Q: What does GGA-PBEsol give for hexagonal BaIn2P2 (space group P6_3/mmc)?
A: The minimum optical phonon frequency ω_min at the Γ point (imaginary modes negative) is 32.52 cm⁻¹.

Q: What does PET-OMat-S (machine-learned potential) give for tetragonal SrAgOF (space group P4/nmm)?
A: The minimum optical phonon frequency ω_min at the Γ point (imaginary modes negative) is -142.9 cm⁻¹.

Task: estimate the GGA-PBEsol result for trigonal Cs2PtGe2 (space group P-3m1).
Answer: minimum optical phonon frequency ω_min at the Γ point (imaginary modes negative) 12.50 cm⁻¹

Q: What does EAM (force field) give for orthorhombic TiW (space group Cmmm) (+2.4% uniaxial strain along [001])?
A: The minimum optical phonon frequency ω_min at the Γ point (imaginary modes negative) is 86.00 cm⁻¹.

Task: estimate the GGA-PBEsol result for trigonal SrGaGeH (space group P3m1) (+1% biaxial strain in the (10-10) plane).
Answer: minimum optical phonon frequency ω_min at the Γ point (imaginary modes negative) 113.1 cm⁻¹

Task: estimate the MACE-MPA-0 (machine-learned potential) result for CuAu-type Ga0.5In0.5As (at 1.5 GPa).
Answer: minimum optical phonon frequency ω_min at the Γ point (imaginary modes negative) 62.18 cm⁻¹

Q: What does GFN1-xTB (tight binding) give for rhombohedral ordered Al0.6Ga0.4P0.2As0.8 (space group R3m)?
A: The minimum optical phonon frequency ω_min at the Γ point (imaginary modes negative) is 39.77 cm⁻¹.

Q: What does r2SCAN+rVV10 give for trigonal ordered In0.25Ga0.75Te0.25Se0.75 (space group P3m1)?
A: The minimum optical phonon frequency ω_min at the Γ point (imaginary modes negative) is 17.70 cm⁻¹.

Q: What does PET-OMAD-S (machine-learned potential) give for γ-zirconium monohydride?
A: The minimum optical phonon frequency ω_min at the Γ point (imaginary modes negative) is 145.2 cm⁻¹.

Q: What does r²SCAN give for a freestanding sheet of ZrTe2 (zirconium ditelluride) (on the lattice of TiTe2)?
A: The minimum optical phonon frequency ω_min at the Γ point (imaginary modes negative) is 97.95 cm⁻¹.

Task: estimate the PET-OMat-S+D3(BJ) (machine-learned potential) result for tetradymite-type Sb2SeTe2 (space group R-3m) (-0.8% biaxial strain in the (0001) plane).
Answer: minimum optical phonon frequency ω_min at the Γ point (imaginary modes negative) 46.95 cm⁻¹

Task: estimate the optB88-vdW result for 1T-chromium ditelluride (space group P-3m1).
Answer: minimum optical phonon frequency ω_min at the Γ point (imaginary modes negative) 104.7 cm⁻¹

Q: What does SevenNet-0 (machine-learned potential) give for NaLaSn2O6 (space group P4/mmm)?
A: The minimum optical phonon frequency ω_min at the Γ point (imaginary modes negative) is -92.41 cm⁻¹.

Task: estimate the GFN1-xTB (tight binding) result for trigonal HfSi3C4 (space group P3m1).
Answer: minimum optical phonon frequency ω_min at the Γ point (imaginary modes negative) 64.03 cm⁻¹

Q: What does PET-OMat-S (machine-learned potential) give for orthorhombic ordered Zr0.5Ti0.5Si0.5Ge0.5 (space group Pmm2)?
A: The minimum optical phonon frequency ω_min at the Γ point (imaginary modes negative) is -31.08 cm⁻¹.

Q: What does MACE-MPA-0 (machine-learned potential) give for rhombohedral Pb2ZrNbO6 (space group R3m)?
A: The minimum optical phonon frequency ω_min at the Γ point (imaginary modes negative) is 41.80 cm⁻¹.

Q: What does PET-OMat-S (machine-learned potential) give for a freestanding sheet of ordered Hf0.5Zr0.5Se2?
A: The minimum optical phonon frequency ω_min at the Γ point (imaginary modes negative) is 49.64 cm⁻¹.

Q: What does GGA-PBE give for w-boron nitride (space group P6_3mc) (+2% biaxial strain in the (10-10) plane)?
A: The minimum optical phonon frequency ω_min at the Γ point (imaginary modes negative) is 465.9 cm⁻¹.

Q: What does GGA-PBE give for LiMg2Pt (space group Fm-3m) (+2% biaxial strain in the (111) plane)?
A: The minimum optical phonon frequency ω_min at the Γ point (imaginary modes negative) is 132.9 cm⁻¹.

Task: estimate the PET-OMAD-S (machine-learned potential) result for tetragonal TaCuAl2 (space group I4/mmm) (on the lattice of TaTiAl2).
Answer: minimum optical phonon frequency ω_min at the Γ point (imaginary modes negative) 46.35 cm⁻¹

Q: What does EAM (force field) give for 4H-gold (space group P6_3/mmc)?
A: The minimum optical phonon frequency ω_min at the Γ point (imaginary modes negative) is 34.08 cm⁻¹.

Task: estimate the GGA-PBEsol result for tetragonal ordered SnZr0.5Ti0.5O3 (space group P4/mmm).
Answer: minimum optical phonon frequency ω_min at the Γ point (imaginary modes negative) -216.8 cm⁻¹

Task: estimate the PBE+D3 result for a sheet of GeC (+1.6% uniaxial strain along a shortest lattice vector, other dimensions held).
Answer: minimum optical phonon frequency ω_min at the Γ point (imaginary modes negative) 299.1 cm⁻¹

Task: estimate the SevenNet-0 (machine-learned potential) result for monoclinic FePtNi2 (space group P2/m).
Answer: minimum optical phonon frequency ω_min at the Γ point (imaginary modes negative) 56.66 cm⁻¹

Task: estimate the r²SCAN result for monoclinic ordered Ta0.5Nb0.5VO5 (space group Pm) (+2.4% biaxial strain in the (100) plane, other dimensions held).
Answer: minimum optical phonon frequency ω_min at the Γ point (imaginary modes negative) -64.59 cm⁻¹, mean electronic dielectric constant ε_∞ 5.026 and n_avg (long-wavelength limit, mean over directions) 2.242

Q: What does PET-OMat-S (machine-learned potential) give for hexagonal ordered Sn1.5Ge0.5C (space group P6_3mc)?
A: The minimum optical phonon frequency ω_min at the Γ point (imaginary modes negative) is 31.91 cm⁻¹.

Q: What does MACE-MPA-0 (machine-learned potential) give for tetragonal ordered Sr0.5Ca0.5TiO3 (space group I-42m) (+4.5% shear strain between [100] and [001])?
A: The minimum optical phonon frequency ω_min at the Γ point (imaginary modes negative) is -53.60 cm⁻¹.

Task: estimate the SevenNet-l3i5 (machine-learned potential) result for hexagonal Ag4MgGe (space group P-6m2).
Answer: minimum optical phonon frequency ω_min at the Γ point (imaginary modes negative) -56.64 cm⁻¹

Task: estimate the MEAM (force field) result for orthorhombic Mn2Fe2Ni (space group Fmm2).
Answer: minimum optical phonon frequency ω_min at the Γ point (imaginary modes negative) 57.60 cm⁻¹

Q: What does PET-OMAD-S (machine-learned potential) give for tetragonal YScGaN3 (space group I4mm)?
A: The minimum optical phonon frequency ω_min at the Γ point (imaginary modes negative) is -176.4 cm⁻¹.

Q: What does GGA-PBEsol give for rhombohedral PdZnPb2O6 (space group R3)?
A: The minimum optical phonon frequency ω_min at the Γ point (imaginary modes negative) is 84.85 cm⁻¹.

Q: What does LDA give for a freestanding sheet of SnSeTe (on the lattice of MoSeTe)?
A: The minimum optical phonon frequency ω_min at the Γ point (imaginary modes negative) is 34.66 cm⁻¹.